Simulation summary

elementary step Al(CH3CH(CH3)O)I* → CH3CH(CH3)O* + AlI* on Al3Ti(110) (Al termination) by r2SCAN+rVV10//rev-vdW-DF2 (remark: this method puts whole depositions too far uphill) → ΔE of reaction with adsorbates at infinite separation 0.55 eV
reaction Ti(CH3CH(CH3)O)(NH)* → Ti(CH3CH(CH3)O)N* + H* on N/Ti-terminated TiN(100) by rev-vdW-DF2 (remark: this method puts whole depositions too far uphill) → ΔE of reaction with adsorbates at infinite separation 1.04 eV